Simulation summary

compound	space group	system	theory	remark	result
In2Al3YN6	P3m1, #156	-	PET-MAD-S 1.6 (machine-learned potential)	-	C44 124.9 GPa
Al2Ni7Si2	P-6m2, #187	-	MACE-MPA-0 (machine-learned potential)	-	C44 56.68 GPa
TlSe-type thallium monosulfide	-	-	LDA	doubtful	C44 11.76 GPa; Poisson's ratio (Voigt–Reuss–Hill average) 0.316; longitudinal wave velocity of the polycrystalline aggregate 2.674 km s⁻¹; isotropic aggregate V_S 1.386 km s⁻¹; Θ_D (elastic) 159.7 K
RuTi	Pm-3m, #221	constrained to the ZrRu lattice	PBE	-	C44 44.82 GPa; Poisson's ratio (Voigt–Reuss–Hill average) 0.213; longitudinal wave velocity of the polycrystalline aggregate 4.932 km s⁻¹; isotropic aggregate V_S 2.978 km s⁻¹; Θ_D (elastic) 377.1 K
HgCdSSe	P3m1, #156	-	MACE-MPA-0 (machine-learned potential)	-	C44 11.59 GPa; Poisson's ratio (Voigt–Reuss–Hill average) 0.357; longitudinal wave velocity of the polycrystalline aggregate 3.169 km s⁻¹; isotropic aggregate V_S 1.496 km s⁻¹; Θ_D (elastic) 163.8 K
MoTiN2	P3m1, #156	-	PET-OMat-S (machine-learned potential)	-	C44 178.9 GPa
BaSrGe2O6	P4/mmm	-	rigid-ion Morse (force field)	-	C44 156.5 GPa; Poisson's ratio (Voigt–Reuss–Hill average) 0.278; longitudinal wave velocity of the polycrystalline aggregate 7.021 km s⁻¹; isotropic aggregate V_S 3.892 km s⁻¹; Θ_D (elastic) 569.9 K
WZ indium phosphide	-	-	GFN1-xTB (tight binding)	-	C44 20.38 GPa